* ThAu2In (Fm-3m), (110) surface, 12.5 Å film: OFR2 work function 3.91 eV
* RbLi2F3 (Immm), (100) surface, thickness t = 7.7 Å: HISS electron affinity 0.69 eV
* Bi4Si3O12 (I-43d), Zn substituting for Bi, 1 in 8: r²SCAN+rVV10 substitution energy 2.40 eV
* benitoite-type BaSi$_{4}$O$_{9}$, substitutional In impurity at the Si site (6-fold site), 1-in-8 replacement: hybrid DFT (HSE06) calculated widest gap near the Fermi level 5.932 eV, calculated gap between filled and empty levels 0.000 eV
* CaIn2 (P63/mmc), (11-20) surface, 9.7 Å film: DFT (PBEsol) surface energy 0.88 J/m²
* monoclinic Sr$_{2}$LaTaO$_{6}$ (C2/m, no. 12): MACE-MPA-0+D3(BJ) (machine-learned potential) shear modulus (Hill average) 46.23 GPa, Young's modulus (Hill average) 123.5 GPa, highest zone-centre vibration of the computed cell 743.4 cm⁻¹, Poisson's ratio (Hill average) 0.336, longitudinal speed of sound in a polycrystal 5.397 km/s, transverse speed of sound in a polycrystal 2.680 km/s
* Ra2TlTaO6 (Fm-3m), (110) surface, 12.0 Å film: HSE12s ionization potential 6.64 eV
* trigonal GdYPd$_{6}$In (P3m1, no. 156): DFT (r2SCAN) volume 18.9 Å³ per atom